Formula  Symmetry  System  Theory  Remark  Result
GaSb  F-43m, cubic  under uniaxial tension along [111], all other stress components relaxed  DFT (r2SCAN)  past the first instability in r2SCAN  σ_true (tension, ε = 15%) 9.92 GPa; σ_true (tension, ε = 16%) 9.92 GPa; σ_true (tension, ε = 17.5%) 9.83 GPa; σ_true (tension, ε = 20%) 9.00 GPa
TaN  P-62m, hexagonal  ε-phase, tensile loading axis [10-10], lateral and shear stresses relaxed  DFT-PBEsol  -  σ_true (tension, ε = 15%) 45.2 GPa; σ_true (tension, ε = 17.5%) 47.5 GPa; σ_true (tension, ε = 18.6%) 47.9 GPa; σ_true (tension, ε = 20%) 47.8 GPa; σ_true (tension, ε = 22.5%) 42.1 GPa
SiC  P63mc, hexagonal  wurtzite, uniaxial tension along [0001], all other stress components relaxed  DFT-PBEsol  -  σ_true (tension, ε = 15%) 48.2 GPa; σ_true (tension, ε = 17.5%) 47.2 GPa
Ru  P63/mmc, hexagonal  ordered In-for-Ru substitution (1 per 16 Ru sites), neutral Ru15In supercell, space group P-6m2, uniaxial tension along [0001], all other stress components relaxed  DFT-PBEsol  -  σ_true (tension, ε = 15%) 32.6 GPa; σ_true (tension, ε = 17.5%) 31.4 GPa
CdTe  F-43m  in uniaxial strain normal to (110), lateral lattice held  DFT-PBEsol  past the first instability in r2SCAN  σ_true (tension, ε = 18%) 6.98 GPa; σ_true (tension, ε = 21%) 7.17 GPa; σ_true (tension, ε = 24%) 7.14 GPa; σ_true (tension, ε = 27%) 6.93 GPa
WC  P-6m2, hexagonal  WC structure, uniaxial tensile stress along [0001] superimposed on a constant 8 GPa hydrostatic pressure, stress and strain measured from the pressurized state  DFT-PBEsol  -  σ_true (tension, ε = 1%) 9.35 GPa; σ_true (tension, ε = 2.5%) 22.5 GPa; σ_true (tension, ε = 5%) 42.2 GPa; σ_true (tension, ε = 7.5%) 59.1 GPa; σ_true (tension, ε = 10%) 73.5 GPa; σ_true (tension, ε = 12.5%) 86.1 GPa
Cu  Fm-3m, cubic  ordered Sc-for-Cu substitution (1 per 16 Cu sites), Cu15Sc (neutral, Im-3m), loaded in tension along [110] with the transverse and shear stresses relaxed  DFT-PBEsol  -  σ_true (tension, ε = 1%) 1.25 GPa; σ_true (tension, ε = 2.5%) 2.70 GPa; σ_true (tension, ε = 5%) 4.09 GPa; σ_true (tension, ε = 6.2%) 4.29 GPa; σ_true (tension, ε = 7.5%) 4.16 GPa
Co  P63/mmc  in uniaxial strain normal to (10-10), lateral lattice held  RPBE  -  σ_true (tension, ε = 1.2%) 3.73 GPa; σ_true (tension, ε = 3%) 8.69 GPa; σ_true (tension, ε = 6%) 15.5 GPa; σ_true (tension, ε = 9%) 20.5 GPa; σ_true (tension, ε = 12%) 24.0 GPa
TaAl3  I4/mmm, tetragonal  TiAl3-type (D022) structure, pulled in tension along [001] under a constant hydrostatic pressure of 4 GPa, other stresses allowed to relax, with stress and strain zeroed at the pressurized state  RPBE  -  σ_true (tension, ε = 15%) 28.0 GPa